1. hafnium scandium nitride (HfScN₂) (P4/nmm), superlattice with 2/2 periodicity: SevenNet-l3i5 (machine-learned potential) K_0 231 GPa
2. Li₂TaNbN₂Cl₂ (P6̄m2), superlattice with 1/1 periodicity: PET-MAD-S 1.6 (machine-learned potential) K_0 80 GPa
3. titanium tin selenide (TiSnSe₄) (P3m1): SevenNet-l3i5+D3(BJ) (machine-learned potential) K_0 32 GPa
4. barium strontium platinum arsenide (BaSrPt₂As₂) (P6̄m2), superlattice with 2/2 periodicity: PET-OMAD-S (machine-learned potential) K_0 73 GPa
5. tungsten vanadium oxide (WVO₄) (Pnc2): PET-OMat-S (machine-learned potential) K_0 186 GPa
6. Co2Ni2CuPd (P3m1), 1 + 1 superlattice: PET-OMat-S (machine-learned potential) K_0 176 GPa
7. Ru-Rh-Ni compound RuRhNi₂ (P3m1): PET-OMat-S (machine-learned potential) K_0 228 GPa
8. Ru₂NiPtGeSi₃ (Pm), superlattice with 1/1 periodicity: MACE-MPA-0 (machine-learned potential) K_0 170 GPa
9. nickel platinum palladium silicide (NiPtPd₂Si₄) (Pm), superlattice with 1/1 periodicity: MACE-MPA-0 (machine-learned potential) K_0 156 GPa
10. hafnium titanium zirconium nitride (HfTiZr₂N₄) (Pmm2), superlattice with 1/1 periodicity: MACE-MPA-0 (machine-learned potential) K_0 247 GPa
11. W-Re-Mo compound W₆ReMo (P2/m), superlattice with 1/1 periodicity: PET-OMAD-S (machine-learned potential) K_0 300 GPa
12. scandium thallium sulfide (ScTlS₂) (R3̄m): PET-OMat-S (machine-learned potential) K_0 51 GPa
13. Nb6AlGa (P-4m2), 2 + 2 superlattice: PET-MAD-S 1.6 (machine-learned potential) K_0 132 GPa
14. CrFeTe2 (Pmma), 1 + 1 superlattice: SevenNet-l3i5 (machine-learned potential) (remark: not the ground state) K_0 50 GPa
15. zinc-blende gallium phosphide (F4̄3m): GFN1-xTB (tight binding) K_0 69 GPa; vs observed: bulk modulus = 88 GPa (293 K)
16. BaSrZn₂N₂F₂ (P4mm), superlattice with 1/1 periodicity: PET-MAD-S 1.6 (machine-learned potential) K_0 81 GPa
17. Th-Sn-Bi compound Th₂Sn₃Bi₃ (R3̄m), superlattice with 1/1 periodicity: PET-OMat-S (machine-learned potential) K_0 61 GPa
18. Ti-Ru-Rh-Co compound TiRuRhCo (Pmmm): SevenNet-0 (machine-learned potential) K_0 212 GPa
19. zinc mercury sulfide (ZnHgS₂) (P3m1): PET-OMat-S (machine-learned potential) K_0 58 GPa
20. K₂SnGeSb₂ (P3m1), superlattice with 2/2 periodicity: PET-OMAD-S (machine-learned potential) K_0 23 GPa
21. SnPbGe₂P₂As₂ (Cm), superlattice with 1/1 periodicity: PET-OMat-S (machine-learned potential) K_0 47 GPa
22. Cd₂Zn₂SeTe₃ (Pmm2): PET-OMat-S (machine-learned potential) K_0 40 GPa
23. Fe-Ru-Co-Ni compound FeRuCo₃Ni₃ (P4̄m2), superlattice with 1/1 periodicity: PET-OMat-S (machine-learned potential) K_0 176 GPa
24. Sr₂Pd₄As₂SbP (P4mm), superlattice with 1/1 periodicity: MACE-MPA-0 (machine-learned potential) K_0 73 GPa